Calculated properties

CuZn2AlTe4 (I-42m), at 600 K by r²SCAN+rVV10 => frequency below which phonons contribute 50% of κ_L 32 1/cm, frequency below which phonons contribute 90% of κ_L 73 1/cm
SiTeS (P21/c), T/K = 600 by r²SCAN+rVV10 => frequency below which phonons contribute 50% of κ_L 29 1/cm, frequency below which phonons contribute 90% of κ_L 346 1/cm
Cr3TlS5 (C2/m), T/K = 300 by DFT (r2SCAN) => frequency below which phonons contribute 50% of κ_L 126 1/cm, frequency below which phonons contribute 90% of κ_L 204 1/cm
LaIn3S6 (P21/m), at 300 K by DFT (r2SCAN) => frequency below which phonons contribute 50% of κ_L 37 1/cm, frequency below which phonons contribute 90% of κ_L 122 1/cm
CdAs2 (P41212), at 300 K by r²SCAN+rVV10 => frequency below which phonons contribute 50% of κ_L 26 1/cm, frequency below which phonons contribute 90% of κ_L 78 1/cm
Fe3MnO5 (Cmcm), T/K = 300 by r²SCAN+U => frequency below which phonons contribute 50% of κ_L 82 1/cm, frequency below which phonons contribute 90% of κ_L 259 1/cm
FeBiSe (Pbca), T/K = 300 by DFT (r2SCAN) => frequency below which phonons contribute 50% of κ_L 33 1/cm, frequency below which phonons contribute 90% of κ_L 59 1/cm
MnGa2Te3S (P1), at 600 K by r²SCAN+rVV10 => frequency below which phonons contribute 50% of κ_L 31 1/cm, frequency below which phonons contribute 90% of κ_L 62 1/cm